First-principles data

r2SCAN-D4//ωB97X-D3(BJ) predicts that the gas-phase electron-impact dissociative ionization GeHF2Cl + e⁻ → H⁺ + GeF2Cl + 2e⁻ (remark: not checked against measurements) has a 0 K thermochemical threshold energy of 16.95 eV.

r2SCAN+rVV10 gives the reaction Ta-O + NH3 → Ta-NH2 + H-O of one molecule with one Ta-O bond in glassy Ta2O5 (at one 2.13 Å bond picked as typical, with the attacked Ta bonded to 6 O, and the leaving O to 3 Ta at angles of 98° and 147° to the bond) (remark: this method missed its lab check on reaction energies; a learned potential made the glass; other bonds change too; the search is unsure in glasses with a metal; the attacked bond doesn't fully break) a ΔGr (T = 25 °C, pi = 1 bar for every gas) of 1.69 eV, a ΔGr (T = 400 °C, pi = 1 bar for every gas) of 2.36 eV and a ΔGr (T = 900 °C, pi = 1 bar for every gas) of 3.22 eV.

r2SCAN+rVV10//rev-vdW-DF2 gives Rh(111) slab with a SiCl adsorbate layer (1.01 nm² cell) (remark: the slab's lower magnetic state isn't used) a mean energy of formation per adspecies at a surface density of 1.0 nm⁻², relative to SiH4(g), HCl(g) and H2(g) of -3.07 eV, a mean energy of formation per adspecies at a surface density of 3.0 nm⁻², relative to SiH4(g), HCl(g) and H2(g) of -3.12 eV, a mean energy of formation per adspecies at a surface density of 4.0 nm⁻², relative to SiH4(g), HCl(g) and H2(g) of -3.12 eV, a mean energy of formation per adspecies at a surface density of 5.0 nm⁻², relative to SiH4(g), HCl(g) and H2(g) of -3.11 eV, a mean energy of formation per adspecies at a surface density of 6.0 nm⁻², relative to SiH4(g), HCl(g) and H2(g) of -3.11 eV and a mean energy of formation per adspecies at a surface density of 7.0 nm⁻², relative to SiH4(g), HCl(g) and H2(g) of -3.09 eV.

DFT (LDA) gives wurtzite GaN containing 4.17 at.% scandium relative to total cations (stress-free, one quasi-random Ga46Sc2N48 cell, single domain) (remark: the same calculation in r2SCAN+rVV10 missed its lab check) a piezoelectric coefficient d33 of 3.3 pm/V, a piezoelectric coefficient d31 of -1.7 pm/V, a piezoelectric coefficient d15 of -3.5 pm/V and a film piezoelectric modulus d33,f under substrate clamping, along c of 2.33 pm/V.

DD-PBE0 predicts that N on O's site in amorphous In-Ga oxide (In:Ga = 2:1) (at an O site originally bonded to Ga at 1.87 Å, Ga at 1.92 Å, In at 2.24 Å, Fermi level at the conduction band minimum, against ½N2 and ½O2) (remark: a learned potential made the glass; not checked against measurements, and a related check on crystals missed; a single hole may be bound too weakly; one site in one model; may include the glass's own relaxation) has a defect formation energy E^f[X^q] for q = 0 of 4.89 eV.

r2SCAN on r2SCAN+rVV10 geometries predicts that a C atom (in CH3In; bonded to 3 H and In) of reacted InMe3 (split into CH3In (on Mo) and 2 × CH3 (on Mo)) on bare Mo(110) slab (coverage 0.89 per nm²) (remark: other products may be lower) has a net Bader charge of the carbon atom in the ground state of -0.36 e.

CCSD(T)//ωB97X-D3(BJ) predicts that gaseous MoCpF (name: (cyclopentadienyl)fluoromolybdenum) (remark: not checked against measurements) has an IP_vert of 6.83 eV, an adiabatic ionization energy (AIE) of 6.69 eV, a VEA of 0.63 eV, an EA_adiab of 0.70 eV and an E(neutral) − E(anion) at the anion's equilibrium geometry of 0.70 eV.

r2SCAN on r2SCAN+rVV10 geometries predicts that Si in place of Al at the 180° domain wall on (21-30) in wurtzite AlN (an IDB* with a kink every 2½ cells, whose step moves those kinks, charge +1, one defect per 82 Å² of wall) (remark: not checked against measurements; uncorrected for its images' field, which can attract the wall) has an energy barrier for the domain wall to step through the defect in the easier direction of 1.615 eV, an energy barrier for the domain wall to step through the defect in the harder direction of 1.615 eV, an overall DW propagation barrier across the defect site (easier direction) of 1.615 eV and an overall energy barrier for the domain wall to pass the defect, harder direction of 1.673 eV.

HSE06 ΔSCF on r2SCAN geometries gives a defect pair of an O vacancy defect and N incorporated on the O sublattice in cassiterite (O2Sn) (charge +1, atom: N with 3 Sn at 1.99 to 2.10 Å, part of the defect) (remark: such values missed their lab check) a N 1s XPS chemical shift vs. N on the O site (q = -1) of 1.55 eV.

LAK on r2SCAN geometries predicts that an In atom (bonded to 6 O at 2.05 to 2.48 Å) in amorphous 4:2:3 indium-gallium-zinc oxide (defect-free, quenched sample 6) (remark: such values missed their lab check, which had only other elements; a learned potential made the glass) has a quadrupole coupling constant C_Q of ¹¹⁵In of -258 MHz.

HSE06 ΔSCF on r2SCAN+rVV10 geometries predicts that a Ru atom (in O4Ru; bonded to 4 O, and to Si of the surface) of reacted RuO4 (split into Ru (on Si) and 4 × O (on Si)) on Cl-terminated Si(100)-(2×1) (one Cl per dimer atom) (coverage 0.85 per nm²) (remark: its lab check passed, but had no case like this; its calibration, in a metal, may not carry over; other products may be lower; less sure, as electrons probably drifted into a level that the hole pulls down; less sure for a transition metal in a compound) has a BE(Ru 3d5/2) relative to E_vac of the surface prior to adsorption (single-line experimental calibration) of 284.38 eV.

LAK on r2SCAN geometries gives a Zn atom (neighbours O at 1.96, 1.97, 2.01 and 2.16 Å; nearest metal Zn at 2.86 Å; 5.07 Å from the defect) at an O vacancy holding two H (charge +1; as one H on metal and a hydroxyl; the missing O was bonded to 3 Ga; nearest metals Ga at 1.8 Å, Ga at 1.9 Å, Ga at 2.3 Å, Zn at 2.8 Å and Ga at 3.0 Å) in amorphous Ga-Zn oxide (Ga:Zn = 5:1) (remark: not checked against measurements; a learned potential made the glass; the isotropic part lacks core polarization; this form is never the stable one in HSE06) an isotropic part of the ⁶⁷Zn hyperfine interaction of 17.6 MHz, a smallest-magnitude ⁶⁷Zn A-tensor principal component of 17.0 MHz, a principal value of A(⁶⁷Zn) with the second-largest magnitude of 17.1 MHz and a zinc-67 principal hyperfine parameter A of largest magnitude of 18.8 MHz.

ωB97M-V/SMD//B3LYP-D4 with no outer waters predicts that the aqueous conversion of [Co(NO3)(H2O)5]⁺ (octahedral, quartet, ligand bound by 1 O) to [Co(NO3)(H2O)4]⁺ (octahedral, quartet, ligand bound by 2 O) (balanced by liquid water; ligand, in any protonation state: nitrate) (remark: not checked against measurements) has a standard free energy change ΔG° at 25 °C of 3.6 kJ/mol.

LAK on r2SCAN geometries gives an In atom (bonded to 6 O; 3.37 Å from the defect) at an O vacancy (charge +2; the missing O was bonded to 1 In and 2 Ga; nearest metals Ga at 2.0 Å, In at 2.1 Å, Ga at 2.3 Å, Zn at 2.7 Å and In at 3.4 Å) in amorphous 3:1:1 indium-gallium-zinc oxide (remark: such values missed their lab check, which had only other elements; a learned potential made the glass; the sign means little, as η is near 1) a quadrupole coupling constant C_Q of ¹¹⁵In of -143 MHz.

r2SCAN-D4//ωB97X-D3(BJ) gives gaseous AlH2(NH2) (name: amidodihydridoaluminium) (remark: not checked against measurements) an adiabatic ionization energy (AIE) of 9.29 eV.

LAK + Boltzmann transport with a constant mean free path predicts that Hf3Ni7 (P-1) (r2SCAN structure, axes a < b < c) (remark: not checked against measurements) has a transverse ordinary magnetoresistance Δρ/ρ0 (three-axis mean, B × mean free path = 100 T·nm) of 3.2 %, a transverse ordinary magnetoresistance Δρ/ρ0 (three-axis mean, B × mean free path = 1000 T·nm) of 72 %, an orbital contribution to the longitudinal magnetoresistance at Bλ = 100 T nm, averaged over x, y and z of 1.9 % and an orbital contribution to the longitudinal magnetoresistance at Bλ = 1000 T nm, averaged over x, y and z of 36 %.

rev-vdW-DF2//r2SCAN+rVV10 gives the reaction O-H* + SiMe3(NMe2) → O-SiMe3* + HNMe2 (first ligand exchange) on hydroxylated monoclinic HfO2(-111), with 2.3 terminal OH and 2.3 bridging OH per nm² (1.31 nm² cell) (remark: r2SCAN+rVV10 missed its lab check on barriers; other bonds change too; the barrier may be largely the molecule's release from another site) an activation energy from the adsorbed state of 0.65 eV, a saddle-point energy relative to the separated reactants of -0.33 eV, a reverse barrier from the adsorbed products of 0.91 eV and a max(Ej − Ei) over all states i and later states j of the reaction path, including the desorbed state of 0.65 eV.

ωB97M-V/SMD//B3LYP-D4 predicts that the aqueous cleavage of the Si-O bond of Si(OH)F2-OSiH3 (a cluster model of SiO2) by water (helped by NH3) (3 further explicit waters, etchant at 1 mol/L, associative path) (remark: this method missed its lab check) has an electronic energy of the reactant complex relative to the isolated reactants of -69.8 kJ/mol, an electronic energy change from the isolated reactants to the first TS (silicon–oxygen bond formation and hydrogen transfer) of -34.9 kJ/mol, a ΔE_elec of the intermediate (adduct) vs. separated reactants of -102.6 kJ/mol, a relative electronic energy of TS2 (Si-O scission, separated reactants as zero) of -33.0 kJ/mol and an E_elec(PC) rel. to isolated reactants of -62.2 kJ/mol.

ωB97M-V//ωB97X-D3(BJ) gives the gas-phase release of a singly charged fluorine cation from GeF2(OH)2⁺ to form GeF(OH)2 (remark: not checked against measurements) a dissociation energy D_0 of 10.80 eV.

a mean-field microkinetic model on rev-vdW-DF2 (worse than guessing on published processes) predicts that thermal atomic layer deposition of NiSi from Ni(CO)4, followed by SiCl4 and then H2, on the mixed Ni/Si-terminated NiSi(111) surface (doses: 10 Pa for 2 s then 100 Pa for 10 s then 100 Pa for 10 s, with 5 s purges) (remark: this model missed its lab check; growth from the precursor alone may be false; the model has no sink for the precursor's carbon, so any that stays limits growth; unlimited, CVD-like growth from an endless supply of gas, off the film's composition, with solid C favoured) has a net Ni deposition per ALD cycle at 300 °C of 0.91 atoms/nm², a net Si deposition per ALD cycle at 300 °C of 0.00 atoms/nm², a net Ni deposition per ALD cycle at 400 °C of 22 atoms/nm² and a net Si deposition per ALD cycle at 400 °C of 0.00 atoms/nm².

r2SCAN + T-matrix and Boltzmann transport predicts that Sc incorporated on the Zn sublattice in zincite (OZn) (charge +1, no free-carrier scattering, 1e20 defects/cm³, averaged over directions) (remark: this method missed its lab check on dopants that give free carriers; the defect's scattering is probably a little low) has a decrease in the lattice contribution to the thermal conductivity at room temperature of 15 % and a Δ(1/κ) at room temperature of 3.6 m K/kW.

DFT-r2SCAN predicts that off-center Ti on Co's site in CoSi2 (Fm-3m) has a ΔV_rel, 192-site supercell of 10.7 Å3, a shortest defect–Si distance of 2.38 Å, an off-center displacement of the Ti defect atom of 0.90 Å and a net atomic charge of the Ti defect atom from Bader analysis of 1.13 e.

rev-vdW-DF2 gives NH3 adsorbed on the (111) facet of NiSi2 with Si as the terminating layer (remark: this method missed its lab check) an adsorption energy (negative values indicate binding) of -0.78 eV.

rev-vdW-DF2 gives an ordered monolayer of the carboxylic acid C13H10O2 (R-COOH → RCOO* + ½ H2, R = biphenyl-4-yl) on adsorbate-free Ru(0001) surface (remark: not checked against measurements; a small difference, which magnifies errors) a reaction energy ΔEr per molecule inserted into the monolayer (from 3.17 to 3.97 molecules/nm², negative if downhill) of -2.6 eV and a reaction energy ΔEr per molecule inserted into the monolayer (from 3.97 to 4.54 molecules/nm², negative if downhill) of -2.1 eV.

RPBE on r2SCAN+rVV10 geometries gives a shorted capacitor of polar (Pca21) Hf0.5Zr0.5O2 (001) between Ti-ended TiN(111) electrodes (8 cation planes thick, ordered alloy, rock-salt TiN strained to fit the film, abrupt single-domain model, polarization counted from cubic fluorite, polarized from bottom to top, with one O vacancy in the outermost layer at the top interface, one per 79 Å², neutral cell) (remark: not checked against measurements; the film became distorted at an interface) a ΔE_vac (ref. O2, 0 K, uncorrected) of 4.62 eV.

r2SCAN+rVV10 predicts that the reaction Ru(EtCp)2 → C14H17Ru* + H* (by C-H scission; Ru(EtCp)2 = bis(ethylcyclopentadienyl)ruthenium) at a full inhibitor layer of ethanol (bound by EtOH → C2H5O* + ½ H2; 6.7 per nm²) on W(110) (clean surface) (1.48 nm² cell) (remark: an unconfirmed saddle) has a transition-state C–H distance (reacting atoms) of 1.60 Å, a transition-state H–W distance (reacting atoms) of 2.11 Å and a transition-state C–W distance (reacting atoms) of 2.42 Å.

DFT-HSE06 gives interstitial N in alpha-quartz SiO2 (P3221) (in its lowest form at each charge) (remark: not checked against measurements) an Ω_rel for q = +1 with EF at the valence-band maximum of 8.4 Å3, a relaxation volume ΔV_rel of the +1 charge state, Fermi energy at the conduction band edge of 25.2 Å3, a sensitivity of the defect formation energy to biaxial tensile strain in the (001) plane, charge state +1, electron chemical potential at the VBM of -27 meV/%, a strain derivative of the defect formation energy for uniaxial stress along [100] (tensile strain positive), charge state +1, EF at the VBM, minimum over defect orientations of -21 meV/% and a formation energy change per unit tensile strain under [100] uniaxial stress, highest value over orientations, q = +1, EF at the valence band maximum of -5 meV/%.

r2SCAN+rVV10 predicts that vacancy-compensated antipolar Pbca-ZrO2 (6.25 cation% Y, 6.25 cation% Ga, 3.12% of O sites vacant) (stress-free, one quasi-random Zr28Y2Ga2O62 cell) has an effective number of nearest neighbors of O of 3.4 and a mean bond length around O of 2.137 Å.

rev-vdW-DF2 predicts that the reaction AlCpI* → Al(Cp)* + I* on Al/Ir-terminated IrAl(110) (remark: the saddle has no imaginary mode on a rigid slab; close to its periodic image, so may depend on the cell's size) has a breaking Al-I bond distance at the TS of 3.56 Å, a q_Bader(ads) at the TS of 0.41 e and a zero-point energy correction to the forward activation energy of -0.01 eV.

HSE06-D3(BJ)//r2SCAN+rVV10 gives the reaction Co* + pyridine(g) → Co(py)* (py = pyridine) at a top Co atom (originally bonded to 5 Cl) on CoCl2(10-14) (1.49 nm² cell) (remark: not checked against measurements) a ΔE_rxn for the ligand-uptake step of -1.23 eV.

HSE06 on r2SCAN geometries gives an In atom (bonded to 5 O; to 6 O without the defect; 2.06 Å from the defect) at an O vacancy (charge +2; the missing O was bonded to 1 In, 2 Ga and 1 Zn; nearest metals Zn at 2.0 Å, In at 2.1 Å, Ga at 2.2 Å, Ga at 2.3 Å and In at 3.7 Å) in amorphous 3:1:2 indium-gallium-zinc oxide (remark: such values missed their lab check, which had only other elements; a learned potential made the glass; includes a lasting rearrangement of the glass) a quadrupole coupling constant C_Q of ¹¹⁵In of -350 MHz.

r2SCAN-D4//ωB97X-D3(BJ) predicts that the gas-phase electron-impact dissociative ionization InHCl2 + e⁻ → Cl⁺ + InHCl + 2e⁻ (remark: not checked against measurements) has a 0 K thermochemical threshold energy of 16.89 eV.